Q: What does optB88-vdW on rev-vdW-DF2 geometries give for an ordered monolayer of the phosphonic acid C4H11O3P (R-PO(OH)2 → RPO3* + H2, R = butyl) on adsorbate-free Cu(111) surface (coverage 5.21 molecules nm⁻², 2 per surface cell) (remark: not checked against measurements; the molecules pull a cation off the surface, and may etch it)?
A: The average reaction energy per adsorbate (uncoated surface and gas as reference, negative = favourable) is -1.04 eV.

Task: estimate the rev-vdW-DF2 result for an ordered monolayer of the thiol C12H23F3S (R-SH → RS* + ½ H2, R = 12,12,12-trifluorododecyl) on bare Ir(111) (3.93 molecules per nm², 1 per cell) (remark: not checked against measurements; a thicker slab probably binds a little more strongly).
Answer: average reaction energy per adsorbate (uncoated surface and gas as reference, negative = favourable) -2.82 eV and monolayer formation energy per unit area from the uncoated surface and the gas (negative if favourable) -11.1 eV/nm²

Q: What does r2SCAN+rVV10 on rev-vdW-DF2 geometries give for an ordered monolayer of the thiol C6H5F9S (R-SH → RS* + ½ H2, R = 1H,1H,2H,2H-perfluorohexyl) on clean NiAl(110) surface (coverage 2.47 molecules nm⁻², 2 per surface cell) (remark: not checked against measurements)?
A: The average reaction energy per adsorbate (uncoated surface and gas as reference, negative = favourable) is -1.69 eV and the substrate work function before coating is 4.85 eV.

Q: What does optB88-vdW on rev-vdW-DF2 geometries give for an ordered monolayer of the carboxylic acid C5H10O2 (R-COOH → RCOO* + ½ H2, R = butyl) on bare CoSi2(111), ending in a Si-Co-Si trilayer (coverage 5.47 molecules nm⁻², 2 per surface cell) (remark: not checked against measurements; includes a rearrangement of the surface)?
A: The average reaction energy per adsorbate (uncoated surface and gas as reference, negative = favourable) is -1.11 eV.

Q: What does BEEF-vdW on rev-vdW-DF2 geometries give for an ordered monolayer of the alcohol C10H5F17O (R-OH → RO* + ½ H2, R = 1H,1H,2H,2H-perfluorodecyl) on adsorbate-free Al(111) surface (coverage 2.42 molecules nm⁻², 1 per surface cell) (remark: not checked against measurements; a thicker slab binds a little more weakly)?
A: The average reaction energy per adsorbate (uncoated surface and gas as reference, negative = favourable) is -1.83 eV.

Q: What does rev-vdW-DF2 give for an ordered monolayer of the alkyne C10H18 (R-C≡CH → RCC* + ½ H2, R = octyl) on clean RuAl(110) surface (coverage 5.32 molecules nm⁻², 2 per surface cell) (remark: not checked against measurements; r2SCAN+rVV10's magnetism here may be an artefact)?
A: The average reaction energy per adsorbate (uncoated surface and gas as reference, negative = favourable) is -2.70 eV, the monolayer formation energy per unit area from the uncoated surface and the gas (negative if favourable) is -14.4 eV/nm² and the substrate work function before coating is 4.95 eV.

Task: estimate the BEEF-vdW on rev-vdW-DF2 geometries result for an ordered monolayer of the thiol C8H18S (R-SH → RS* + ½ H2, R = octyl) on adsorbate-free Ru(10-10) surface (coverage 4.36 molecules nm⁻², 1 per surface cell) (remark: not checked against measurements).
Answer: average reaction energy per adsorbate (uncoated surface and gas as reference, negative = favourable) -2.47 eV and substrate work function before coating 4.96 eV

Q: What does BEEF-vdW on rev-vdW-DF2 geometries give for an ordered monolayer of the thiol C11H22S (R-SH → RS* + H*, R = undec-10-enyl, H* on a surface anion) on bare rutile TiO2(110) (3.49 molecules per nm², 2 per cell) (remark: not checked against measurements; sensitive to the slab's thickness; protons moved, so the layer isn't quite the equation's product)?
A: The average reaction energy per adsorbate (uncoated surface and gas as reference, negative = favourable) is -1.18 eV.

Q: What does BEEF-vdW on rev-vdW-DF2 geometries give for an ordered monolayer of the alcohol C18H38O (R-OH → RO* + H*, R = octadecyl, H* on a surface anion) on clean GaN(10-10) surface (coverage 4.06 molecules nm⁻², 2 per surface cell) (remark: not checked against measurements)?
A: The average reaction energy per adsorbate (uncoated surface and gas as reference, negative = favourable) is -3.40 eV.

Task: estimate the BEEF-vdW on rev-vdW-DF2 geometries result for an ordered monolayer of the carboxylic acid C7H6O2 (R-COOH → RCOO* + ½ H2, R = phenyl) on bare WC(0001), ending in W (coverage 3.42 molecules nm⁻², 1 per surface cell) (remark: not checked against measurements).
Answer: average reaction energy per adsorbate (uncoated surface and gas as reference, negative = favourable) -1.80 eV and substrate work function before coating 5.09 eV

Task: estimate the rev-vdW-DF2 result for an ordered monolayer of the silanetriol C18H40O3Si (O-H* + R-Si(OH)3 → O-Si(OH)2R* + H2O, R = octadecyl) on hydroxylated monoclinic ZrO2(-111), with 4.5 bridging OH per nm² (4.51 molecules per nm², 2 per cell) (remark: not checked against measurements; the silanes aren't cross-linked; includes a rearrangement of the surface).
Answer: average reaction energy per adsorbate (uncoated surface and gas as reference, negative = favourable) -2.43 eV and monolayer formation energy per unit area from the uncoated surface and the gas (negative if favourable) -11.0 eV/nm²

Q: What does r2SCAN+rVV10 on rev-vdW-DF2 geometries give for an ordered monolayer of the sulfonic acid C4H10O3S (R-SO3H → RSO3* + H*, R = butyl, H* on a surface anion) on unpassivated (10-10) face of wurtzite ZnO (coverage 3.98 molecules nm⁻², 2 per surface cell) (remark: not checked against measurements)?
A: The average reaction energy per adsorbate (uncoated surface and gas as reference, negative = favourable) is -3.07 eV.